Computed values

Formula & Space group & Case & Method & Result \\
\hline
InSiTe$_3$ & P$\bar{3}$1m & [1$\bar{1}$00] axis strained uniaxially by -2.4% & LDA & E$_{strain}$ 4.079 meV atom⁻¹; uniaxial normal stress (compression negative) -1.876 GPa \\
ordered Ga$_{0.25}$Al$_{0.75}$P$_{0.25}$As$_{0.75}$ & Amm2 & under biaxial strain of -1.5% in the (001) plane & PET-OMat-S (machine-learned potential) & E$_{strain}$ 3.618 meV atom⁻¹; average in-plane stress (tensile positive) -1.708 GPa \\